Computed values

According to PBE0-D3(BJ) on r²SCAN+rVV10 geometries, the reaction Si-O + HBr → Si-Br + H-O of one molecule with one Si-O bond in organosilica glass (SiCOH) with Si:CH3 = 3:1 (model composition Si30C10O55H30) (one typical bond, r = 1.62 Å, θ(Si–O–Si) = 137°, nearest neighbors of attacked Si: 4 O, of leaving O: 2 Si) (remark: the same calculation in r2SCAN+rVV10 missed its lab check on reaction energies; the glass is a bond-switching model; the attacked bond doesn't fully break) has a reaction energy (from the free gas and the empty glass, negative if favourable) of 1.18 eV. At the r²SCAN+rVV10//rev-vdW-DF2 level, the reaction Al(CH3)* → Al* + CH3* on Al/Ni-terminated NiAl(110) precovered with 5.3 Al(CH3) per nm² (lateral cell area: 0.94 nm²) (remark: this method puts whole depositions too far uphill) shows a reaction energy (each species adsorbed separately) of 1.60 eV. At the r²SCAN+rVV10//rev-vdW-DF2 level, the reaction Hf(cyclo[C(CH2)CHCHCHCH])(MeCp)* → Hf(MeCp)* + cyclo[C(CH2)CHCHCHCH]* on Si-terminated HfSi(210) (axes b < c < a) (remark: this method puts whole depositions too far uphill; an adsorbate's ring lies on the surface, and has nearly left its metal) shows a reaction energy (each species adsorbed separately) of 0.45 eV. According to RPBE//r²SCAN+rVV10, the reaction O-H* + MgCp2 → O-Mg(C5H5)* + CpH (first ligand exchange) on hydroxylated (001) surface of anatase TiO2, bearing 4.7 terminal OH groups per square nanometre (lateral cell area of 1.28 nm²) (remark: not checked against measurements) has a reaction energy (from the separated reactants to the separated products) of -0.37 eV, a reaction energy (from the separated reactants to the separated products, at the best site found) of -0.78 eV, a reaction energy (from the separated reactants to the adsorbed products, before desorption) of 0.04 eV and a desorption energy of the gaseous product of -0.41 eV. According to r²SCAN+rVV10//rev-vdW-DF2, the reaction ZrI4* + Al* → ZrI3* + AlI* on Al-terminated D023-ZrAl3(110) (remark: this method puts whole depositions too far uphill) has a reaction energy (each species adsorbed separately) of 0.49 eV. According to ωB97M-V//r²SCAN+rVV10, the ligand transfer F* + SiCl3(CH3) → Cl* + SiFCl2(CH3), which hands Cl to a top Al atom (originally bonded to 5 F) on α-AlF3(01-12) at the pentacoordinated surface site (A = 1.92 nm² per surface cell) (remark: not checked against measurements; the ligand ends on another atom) has a reaction energy (from the most strongly bound state found to the separated products) of 1.36 eV. At the rev-vdW-DF2 level, the reaction Ru(dmbd)(CO)3* → Ru(dmbd)(CO)2* + CO* on Al/Ru-terminated RuAl(110) (dmbd: 2,3-dimethylbutadiene) (remark: this method puts whole depositions too far uphill) shows a reaction energy (each species adsorbed separately) of -1.34 eV. According to PBE0-D3(BJ) on r²SCAN+rVV10 geometries, the reaction Si-Si + HCl → Si-Cl + H-Si of one molecule with one Si-Si bond in silicon-rich hydrogenated amorphous silicon nitride (SiN:H) with 13% H (modelled as Si52N56H16) (at one 2.44 Å bond picked as typical, with the attacked Si bonded to 3 N and 1 Si, and the leaving Si to 3 N and 1 Si at angles of 90°, 114° and 119° to the bond) (remark: the same calculation in r2SCAN+rVV10 missed its lab check on reaction energies; the glass is a bond-switching model) has a reaction energy (from the free gas and the empty glass, negative if favourable) of 1.32 eV. According to RPBE//rev-vdW-DF2, the reaction AlCl4* → AlCl3* + Cl* on Al/Cu-terminated η2-CuAl(001) (axes b < c < a) (remark: this method puts whole depositions too far uphill) has a reaction energy (each species adsorbed separately) of -0.59 eV. According to RPBE//rev-vdW-DF2, the reaction Hf(HN(CH3)2)(N(CH3)2)2(NH2)(Cp)* → Hf(N(CH3)2)2(NH2)(Cp)* + HN(CH3)2* on Hf/N-terminated HfN(100) (remark: this method puts whole depositions too far uphill) has a reaction energy (each species adsorbed separately) of -0.98 eV. According to RPBE//rev-vdW-DF2, the reaction Rh(EtCp)(cod)* → Rh(cyclo[CCH2CH2CHCHCH2CH2CH])(EtCp)* + H* on Rh(100) (cod: 1,5-cyclooctadiene) (remark: this method puts whole depositions too far uphill; an adsorbed state has a lower form, perhaps behind a barrier; an adsorbate's ring lies on the surface, and has nearly left its metal) has a reaction energy (each species adsorbed separately) of -0.84 eV. According to RPBE//rev-vdW-DF2, the reaction Si2Cl6* → 2 SiCl3* on Mo/Si-terminated tetragonal MoSi2(110) (remark: not checked against measurements) has a reaction energy (each species adsorbed separately) of -1.05 eV. At the rev-vdW-DF2 on r²SCAN+rVV10 geometries level, the reaction Si-O + H2 → Si-H + H-O of one molecule with one Si-O bond in amorphous-phase Al2SiO5 (one typical bond, r = 1.61 Å, θ(Si–O–Si) = 144°, nearest neighbors of attacked Si: 4 O, of leaving O: 2 Si) (remark: the same calculation in r2SCAN+rVV10 missed its lab check on reaction energies; a learned potential made the glass; the search is unsure in glasses with a metal) shows a reaction energy (from the free gas and the empty glass, negative if favourable) of 1.37 eV. At the optB88-vdW//rev-vdW-DF2 level, the reaction TaH2(NH3)Cp2* → TaH2(NH2)Cp2* + H* on N-terminated ε-TaN(10-11) (remark: this method puts whole depositions too far uphill; an adsorbate's ring lies on the surface, and has nearly left its metal) shows a reaction energy (each species adsorbed separately) of -1.45 eV. At the r²SCAN+rVV10 level, the reaction Si-O + HCl → Si-Cl + H-O of one molecule with one Si-O bond in amorphous-phase Hf2Si2O5N2 (one bond selected for low ETS, r = 1.61 Å, θ(Si–O–Si) = 176°, nearest neighbors of attacked Si: 3 O and 1 N, of leaving O: 2 Si) (remark: this method missed its lab check on reaction energies; a learned potential made the glass; the search is unsure in glasses with a metal; the attacked bond doesn't fully break) shows a reaction energy (from the free gas and the empty glass, negative if favourable) of 0.27 eV. According to r²SCAN+rVV10, the ligand transfer Cl* + Ga(CH3)3 → CH3* + GaCl(CH3)2, which hands CH3 to a top Cu atom (originally bonded to 3 Cl) on CuCl(110) surface (A = 1.60 nm² per surface cell) (remark: not checked against measurements; other bonds change too; the product has a lower form; the whole slab distorted, so it may not be the real surface) has a reaction energy (from the separated reactants to the separated products) of 0.81 eV and a desorption energy of the gaseous product of 1.31 eV. According to optB88-vdW//rev-vdW-DF2, the H-transfer step from adsorbed CHCHCHCHCCH2C to the Ir(100) surface, CHCHCHCHCCH2C* → CHCCHCHCCH2C* + H* (remark: not checked against measurements) has a reaction energy (each species adsorbed separately) of -0.69 eV. According to HSE06-D3(BJ)//r²SCAN+rVV10, the reaction CCTBA → CO* + C11H10Co2O5* (dissociative adsorption) on bare monoclinic HfO2(-111) (lateral cell area of 1.31 nm²) (remark: not checked against measurements) has a reaction energy (from the separated reactants to the product, at the best site found) of -1.29 eV. At the r²SCAN+rVV10//rev-vdW-DF2 level, *AlH(CH3)2I + *Cu → *Al(CH3)2I + *CuH on CuAl2(101) (θ phase, Al/Cu-terminated) (remark: this method puts whole depositions too far uphill; a bond is so stretched that an adsorbate may be little more than its pieces; an adsorbate has partly split) shows a reaction energy (each species adsorbed separately) of 0.27 eV. According to r²SCAN+rVV10//rev-vdW-DF2, the elementary step Al(CH3)F* + * → AlF* + CH3* on Pt(111) (remark: this method puts whole depositions too far uphill; a bond is so stretched that an adsorbate may be little more than its pieces) has a reaction energy (each species adsorbed separately) of -0.36 eV. At the optB88-vdW//rev-vdW-DF2 level, scission of surface-bound CH2C into surface-bound CH2 and a carbon adatom on the Al termination of Ni2Al3(10-11) (remark: not checked against measurements) shows a reaction energy (each species adsorbed separately) of -0.44 eV. According to RPBE//r²SCAN+rVV10, the reaction O-H* + O-P(NMe2)2* → (O)2P(NMe2)* + HNMe2 (later ligand exchange; following O-H* + P(NMe2)3 → O-P(NMe2)2* + HNMe2; the grafted P is bonded to one O of the surface) on amorphous SiO2 with 4.1 OH per nm² (1.45 nm² cell) (remark: not checked against measurements; one patch of a glass that a learned potential made) has a reaction energy (to the separated products) of -0.13 eV, a reaction energy (to the adsorbed products, before desorption) of -0.34 eV and a desorption energy of the gaseous product of 0.21 eV. At the r²SCAN+rVV10//rev-vdW-DF2 level, CH3CCH* → CH3C* + CH* on Co/Si-terminated CoSi2(110) (remark: not checked against measurements) shows a reaction energy (each species adsorbed separately) of 0.18 eV. According to rev-vdW-DF2//r²SCAN+rVV10, the etch step (*Ge)2(*SiF)GeF → the surface without it + GeF2(g) (GeF2 leaving, with its neighbour's F; once the site has reacted with 1 F2) on bare p(2×2)-reconstructed Si0.5Ge0.5(100) with buckled dimers (1.22 nm² slab model) (remark: not checked against measurements; one random arrangement of the alloy; other bonds change too) has a reaction energy (to the separated products, at the best site found) of 3.72 eV.